PET-OMat-S (machine-learned potential) run on Cd1 Cl2, Se dopant on a Cl site in a sheet, on 1 of 24 sublattice sites finished: energy of substitution = 2.17 eV
PET-OMAD-S (machine-learned potential) run on Pt2CuAl (P4/mmm), Ge substituting for Al, 1 in 8 finished: energy of substitution = 1.53 eV
DFT-r2SCAN run on O5 Ta2 (Cmmm, no. 65), F dopant on an O site (site 1 of 3), on 1 of 20 sublattice sites (remark: doubtful: it includes the strain energy of another functional's geometry) finished: energy of substitution = -0.16 eV
PET-OMat-S (machine-learned potential) run on ordered Sn0.25Ge0.75 (R3m, no. 160), Sb dopant on a Ge site (next to 4 Ge), +0.5% equibiaxial strain in (0001) ∥ cubic {111}, replacing 1 in every 21 finished: energy of substitution = 0.39 eV
PET-OMAD-S (machine-learned potential) run on PtBiSb (R3), Pb substituting for Sb (site 2 of 2), 1 in 8 finished: energy of substitution = 0.65 eV
PET-OMat-S (machine-learned potential) run on Ca2 Cl3 P1 Sn1 (P4/mmm, no. 123), Si dopant on a P site, on 1 of 4 sublattice sites finished: energy of substitution = 1.63 eV
DFT (LDA) run on cubic ZnS, Se dopant on a S site, on 1 of 16 sublattice sites finished: energy of substitution = 0.67 eV
SevenNet-0 (machine-learned potential) run on RuO2 (P42/mnm), Sb substituting for Ru, 1 in 8 finished: energy of substitution = -0.98 eV